First-principles data

tetragonal Ta2AgAl5 [No. 123] was studied in GGA-PBEsol, where its lattice parameter a equals 3.884 Å and its c equals 8.559 Å.

C substituting for B in Mo5B2Si [Fmmm] (1 in 8) was studied in GGA-PBEsol, where its lattice parameter a equals 8.507 Å, its lattice parameter b equals 8.480 Å, its c equals 10.95 Å, its average distance from the dopant site to its 9 nearest neighbors equals 2.313 Å and its relative variation of the volume per atom equals -0.350 %.

Within GGA-PBEsol, the Cu_Mn defect in cubic MnAu [No. 221] (1 out of 16) (remark: not the ground state) is found to have a lattice parameter a of 3.148 Å, an average distance from the dopant site to its 8 nearest neighbors of 2.726 Å and a relative variation of the volume per atom of -0.679 %.

rhombohedral Li4SrP2 [No. 166] was studied in GGA-PBEsol, where its lattice parameter a equals 4.252 Å, its c equals 23.26 Å, its density equals 2.425 g/cm^3, its average nearest-neighbor distance equals 2.585 Å and its shortest interatomic contact equals 2.466 Å.

Within LDA, the Cd_In defect in face-centered cubic In (1 out of 27) is found to have a lattice parameter a of 4.608 Å, an average distance from the dopant site to its 12 nearest neighbors of 3.236 Å and a relative variation of the volume per atom of -0.496 %.

YGaN2 [P3m1] was studied in GGA-PBEsol, where its lattice parameter a equals 3.519 Å, its c equals 5.449 Å, its density equals 5.303 g/cm^3, its average nearest-neighbor distance equals 2.020 Å and its mean bond length at the Y site for 4-fold coordination equals 2.194 Å.

Within GGA-PBE, Al8P3As5 [Cm] is found to have a lattice parameter a of 26.19 Å, a lattice parameter b of 3.996 Å and a c of 6.922 Å.

Within GGA-PBE, the C_N defect in beta-TaNO [No. 14] (1 out of 8) is found to have a lattice parameter a of 5.022 Å, a lattice parameter b of 5.090 Å, a c of 5.221 Å, an average distance from the dopant site to its 4 nearest neighbors of 2.155 Å and a relative variation of the volume per atom of 0.692 %.

Within GGA-PBEsol, tetragonal CsErSe4 [No. 125] (remark: not the ground state) is found to have a lattice parameter a of 6.134 Å, a c of 8.989 Å, a density of 6.050 g/cm^3, an average nearest-neighbor distance of 2.699 Å and an average distance from Se to the nearest atom of 2.403 Å.

Within r²SCAN, the Zr_V defect in rock-salt VC (1 out of 16) is found to have a lattice parameter a of 4.190 Å, an average distance from the dopant site to its 6 nearest neighbors of 2.184 Å and a relative variation of the volume per atom of 3.023 %.

The Si_P defect in tetragonal InP [No. 119] (-1.5% biaxial strain in the (001) plane, 1/16 doping) was studied in GGA-PBE, where its lattice parameter a equals 4.147 Å, its c equals 6.074 Å, its average distance from the dopant site to its 4 nearest neighbors equals 2.565 Å and its relative variation of the volume per atom equals 0.329 %.

The C_N defect (next to 3 Hf and 3 Ti) in monoclinic Hf2Ti3NbN6 [No. 12] (8.33% C doping) was studied in r²SCAN, where its lattice parameter a equals 16.11 Å, its lattice parameter b equals 3.103 Å, its c equals 5.364 Å, its average distance from the dopant site to its 6 nearest neighbors equals 2.187 Å and its relative variation of the volume per atom equals 0.586 %.